[r²SCAN+rVV10] unsupported 8-cation-layer (011) slab cleaved from ferroelectric o-Hf0.5Zr0.5O2 (Pca21), polar axis c, Hf and Zr in alternate planes, at -1.5% biaxial strain, bare, faces named by its polarization as cut (remark: not checked against measurements; the film left that phase as it relaxed, and what it became depends on the search; the k-mesh can miss a band edge): ionization energy at the positive polar face = 6.06 eV, ionization potential (IP) of the negative polar face = 6.06 eV, χ (P⁺ surface) = 2.01 eV, P− surface electron affinity = 2.01 eV, calculated Eg (counting any surface states) = 4.05 eV
[r²SCAN+rVV10] unsupported 5-cation-layer HfO2 (111) slab cleaved from the monoclinic P21/c phase, surface peroxide formed by adding 1 O to each face of the 49 Å² cell (remark: not checked against measurements; the k-mesh can miss a band edge): mean IE of the two faces = 6.69 eV, χ (mean of both faces) = 2.87 eV, calculated Eg (counting any surface states) = 3.82 eV
[r²SCAN+rVV10] unsupported (111) nanosheet of 5 cation layers taken from the cubic P-43m polymorph of ZrO2, 4 H2O adsorbed on each surface per 45 Å² cell (remark: not checked against measurements; the film left that phase as it relaxed, and what it became depends on the search; some molecules are loosely bound and turn easily; sensitive to the arrangement of H; the k-mesh can miss a band edge): ionisation energy on the higher-vacuum-level side = 6.10 eV, ionisation potential referenced to the lower of the two faces' vacuum levels = 5.57 eV, electron affinity (EA) at the higher-vacuum-level face = 1.66 eV, EA (lower-vacuum-level face) = 1.12 eV, calculated Eg (counting any surface states) = 4.44 eV
[r²SCAN+rVV10] β-Ga2O3 film (C2/m phase, (-201) orientation, free-standing, 6 cation layers), 4 HF adsorbed per side per 45 Å², (2×1) surface unit cell, indices of the 12.2 × 3.0 × 5.8 Å bulk cell (remark: the same calculation in HSE06 missed its lab check; sensitive to the arrangement of H; the k-mesh can miss a band edge): ionization energy from the bulk VBM averaged over both surfaces = 6.83 eV
[one-shot HSE06 on r²SCAN+rVV10 orbitals and geometries] free-standing (100) film of 8 cation layers cut from body-centred tetragonal (P42/mnm) AlN, 5.3 x 5.3 x 3.1 Å reference cell for hkl, uncovered surfaces (remark: not checked against measurements; the k-mesh can miss a band edge): mean IE of the two faces = 6.43 eV, χ (mean of both faces) = 1.95 eV, calculated Eg (counting any surface states) = 4.47 eV
[one-shot HSE06 on r²SCAN+rVV10 orbitals and geometries] I41/amd TiO2 (anatase) as a freestanding (112) slab 6 cation layers thick, 1 HCl adsorbed on each surface per 29 Å² cell (remark: not checked against measurements; sensitive to the arrangement of H; the k-mesh can miss a band edge): mean IE of the two faces = 9.21 eV
[one-shot HSE06 on r²SCAN+rVV10 orbitals and geometries] a free-standing (11-20) film of 6 cation layers cut from α (corundum, R-3c) Al2O3, indexed on a 4.8 × 4.8 × 13.0 Å cell, with 2 × (O replaced by 2 F) on each face per 36 Å² cell (remark: not checked against measurements; the k-mesh can miss a band edge): mean IE of the two faces = 10.20 eV, χ (mean of both faces) = 2.96 eV, calculated Eg (counting any surface states) = 7.24 eV